Within PBEsol, BiMg3Pd4 in R-3m, #166 (wavelength: 633, thickness: 10) is found to have a lowest of the three principal plasma energies of 4.40 eV, an Ep,mid/Ep,max of the three principal plasma energies of 1, a spectral reflectance at 633 nm of 60 %, a plasmonic FOM (−Re ε/Im ε) at 633 nm of 0.59, a CIELAB L* of 78 and a redness (a*) of 4.
MgHf3N4 in Pm-3m was studied in r2SCAN, where its lowest of the three principal plasma energies equals 6.70 eV, its Ep,mid/Ep,max of the three principal plasma energies equals 1, its α_sol (flat surface) equals 31 %, its luminous transmittance in daylight (10 nm film) equals 69 %, its plasmonic FOM (−Re ε/Im ε) at 633 nm equals 0.93 and its spectral reflectance at 633 nm equals 52 %.
HfNi6Ta in P-6m2, #187 (wavelength: 1240, thickness: 10) was studied in r2SCAN, where its lowest of the three principal plasma energies equals 2.57 eV, its Ep,mid/Ep,max of the three principal plasma energies equals 0.65, its spectral reflectance at 1240 nm equals 53 %, its plasmonic FOM (−Re ε/Im ε) at 1240 nm equals 0.00, its CIELAB L* equals 81 and its redness (a*) equals -1.
B2C2La in P4/mbm, #127 was studied in r2SCAN, where its lowest of the three principal plasma energies equals 3.60 eV, its Ep,mid/Ep,max of the three principal plasma energies equals 1, its α_sol (flat surface) equals 57 %, its luminous transmittance in daylight (10 nm film) equals 61 %, its plasmonic FOM (−Re ε/Im ε) at 633 nm equals 0.00 and its spectral reflectance at 633 nm equals 26 %.
calcium ruthenium trioxide (CaRuO3) in Pnma, #62 was studied in r2SCAN, where its lowest of the three principal plasma energies equals 2.42 eV, its Ep,mid/Ep,max of the three principal plasma energies equals 0.92, its α_sol (flat surface) equals 67 %, its luminous transmittance in daylight (10 nm film) equals 70 %, its plasmonic FOM (−Re ε/Im ε) at 633 nm equals 0.00 and its spectral reflectance at 633 nm equals 18 %.
Within r2SCAN, La6FeSn2 in P-62m (wavelength: 633, thickness: 10) is found to have a lowest of the three principal plasma energies of 1.16 eV, an Ep,mid/Ep,max of the three principal plasma energies of 0.53, a spectral reflectance at 633 nm of 56 %, a plasmonic FOM (−Re ε/Im ε) at 633 nm of 0.08, a CIELAB L* of 79 and a redness (a*) of 2.
GeTe5Y5 in C2/m, #12 was studied in r2SCAN, where its lowest of the three principal plasma energies equals 2.42 eV, its Ep,mid/Ep,max of the three principal plasma energies equals 0.90, its α_sol (flat surface) equals 69 %, its luminous transmittance in daylight (10 nm film) equals 54 %, its plasmonic FOM (−Re ε/Im ε) at 633 nm equals 0.00 and its spectral reflectance at 633 nm equals 28 %.